Formula; System; Theory; Energy of formation with atoms fixed at their unrelaxed positions [eV]
alpha-rhombohedral boron; neutral lattice vacancy, site 18h at 0.14 0.86 0.14, B-rich; r2SCAN; 4.06